PBE run on Tb2NdMn11B4 in P6/mmm finished: E_f = -0.2 eV per atom
PBE run on Na8InHg3Pb4 in P-6m2, -1.5% biaxial strain in the (0001) plane finished: density of electronic states g(E) within roughly 0.4 eV on either side of the Fermi level = 0.288 states/eV per atom, energy difference ΔE with respect to the unstrained lattice = 2.866 meV atom⁻¹, mean in-plane stress (negative in compression) = -1.015 GPa
LDA run on ordered Cd0.25Mg0.75Te in P-4m2 (remark: doubtful: it includes the strain energy of another functional's geometry) finished: E_f = -0.7 eV per atom
HSE06@PBE run on Ba3Sn2 in P43212, -1% uniaxial strain along [001] (remark: doubtful: the k-points may have missed a band edge, or a crossing of bands) finished: calculated band-gap energy = 0.9 eV